Simulation summary

With HSE06, we obtain for O_i near the SiO$_{2}$/Si$_{0.75}$Ge$_{0.25}$(110) interface, Si$_{0.75}$Ge$_{0.25}$ strained to Si (0.3 Å into the Si0.75Ge0.25 from interface 1, bonded to 2 Si at charge 0) (remark: one site in one model; shallow levels aren't counted) a lowest-energy charge state over the entire Si$_{0.75}$Ge$_{0.25}$ bandgap of 0.00 e.
With r²SCAN, we obtain for a Si dangling bond (backed by two Ge and one Si) with added SH near the interface of HfO2/SiO2 on Si0.75Ge0.25(001) strained to Si (lower Si$_{0.75}$Ge$_{0.25}$ (001) face against SiO$_{2}$, interface 4, 0.6 Å into Si$_{0.75}$Ge$_{0.25}$) (remark: one site in one model; shallow levels aren't counted; a lower structure may be missing) a lowest-energy charge state over the entire Si$_{0.75}$Ge$_{0.25}$ bandgap of 0.00 e.